Computed values

Q: What does PBEsol on HSE06 geometries give for a vacancy of N next to interstitial H in h-BN in P63/mmc (at the measured lattice, charge -1, spin 1/2, about Cs symmetry, nucleus: B with 2 N at 1.48 to 1.58 Å and 1 B at 1.86 Å, with the most spin, mean of 2 alike)?
A: The isotropic ¹¹B hyperfine coupling constant is 14.3 MHz, the axial part b of the boron-11 hyperfine tensor (where A∥ = a + 2b) is 18.1 MHz, the nuclear quadrupole coupling constant of ¹¹B is 1.96 MHz and the spin-up minus spin-down electron count in the atom's Voronoi cell is 0.278 electrons.